Computed values

Calculations on YRh4Sn6 in I-42m with r2SCAN yield an imaginary part of the interband dielectric function at 0.5 eV of 35, an imaginary part of the interband dielectric function at 0.75 eV of 26, an imaginary part of the interband dielectric function at 1 eV of 15, an imaginary part of the interband dielectric function at 1.25 eV of 12, an imaginary part of the interband dielectric function at 1.5 eV of 13 and an imaginary part of the interband dielectric function at 2 eV of 19. With r2SCAN, we obtain for Fe2MnGa in F-43m an imaginary part of the interband dielectric function at 3 eV of 13 and an imaginary part of the interband dielectric function at 5 eV of 6.8. Calculations on Mg2Ir5B2As in P4/mbm with r2SCAN yield an imaginary part of the interband dielectric function at 3 eV of 15 and an imaginary part of the interband dielectric function at 5 eV of 9.4. With r2SCAN, we obtain for Nb3Cu2N in P4132 an imaginary part of the interband dielectric function at 3 eV of 17 and an imaginary part of the interband dielectric function at 5 eV of 8.9. Calculations on Ti3AuC in P21/m with r2SCAN yield an imaginary part of the interband dielectric function at 0.5 eV of 59, an imaginary part of the interband dielectric function at 0.75 eV of 44, an imaginary part of the interband dielectric function at 1 eV of 42, an imaginary part of the interband dielectric function at 1.25 eV of 34, an imaginary part of the interband dielectric function at 1.5 eV of 26 and an imaginary part of the interband dielectric function at 2 eV of 21. Calculations on MgNi2Si in P63/mmc with r2SCAN yield an imaginary part of the interband dielectric function at 3 eV of 8.0 and an imaginary part of the interband dielectric function at 5 eV of 5.6. With r2SCAN, we obtain for LaMg2Ru in Pnma an imaginary part of the interband dielectric function at 3 eV of 13 and an imaginary part of the interband dielectric function at 5 eV of 5.0. With r2SCAN, we obtain for LaTiNbIr2 in I-4m2 an imaginary part of the interband dielectric function at 0.5 eV of 43, an imaginary part of the interband dielectric function at 0.75 eV of 33, an imaginary part of the interband dielectric function at 1 eV of 25, an imaginary part of the interband dielectric function at 1.25 eV of 23, an imaginary part of the interband dielectric function at 1.5 eV of 24 and an imaginary part of the interband dielectric function at 2 eV of 24. Calculations on SrScAs in P4/nmm with r2SCAN+rVV10 yield an imaginary part of the interband dielectric function at 3 eV of 6.4 and an imaginary part of the interband dielectric function at 5 eV of 6.4. With r2SCAN, we obtain for HoIrSi in Pnma an imaginary part of the interband dielectric function at 0.5 eV of 28, an imaginary part of the interband dielectric function at 0.75 eV of 21, an imaginary part of the interband dielectric function at 1 eV of 22, an imaginary part of the interband dielectric function at 1.25 eV of 22, an imaginary part of the interband dielectric function at 1.5 eV of 20 and an imaginary part of the interband dielectric function at 2 eV of 12. With r2SCAN, we obtain for La4Ag3In in R-3m an imaginary part of the interband dielectric function at 3 eV of 8.6 and an imaginary part of the interband dielectric function at 5 eV of 6.2. With r2SCAN, we obtain for Y2PdGe3 in P6/mmm an imaginary part of the interband dielectric function at 3 eV of 16 and an imaginary part of the interband dielectric function at 5 eV of 7.8.